First-principles data

Crystal	Symmetry	System	Method	Remark	Result
Sn2GeSe6	C2/m	-	r²SCAN+D3(BJ)	-	mean interlayer spacing ⟨d⟩ 6.215 Å
Be1 S3 Te2 Zn4	R3m	-	EV93	-	mh* (harmonic average over directions) 0.354 mₑ
Fe1 Nb2	I4/mmm	neutral Fe monovacancy, 27-atom simulation cell	r²SCAN	-	DOS within ~0.4 eV of EF 0.785 states/eV per atom; spin polarization near EF 15.30 %; total spin moment per cell 6.256 μB; largest local magnetic moment (spin contribution) 2.115 μB
CaIrB	C2/m	(110) surface, 10.9 Å film	HSE06	doubtful: it includes the strain energy of another functional's geometry	E_surf 1.18 J m-2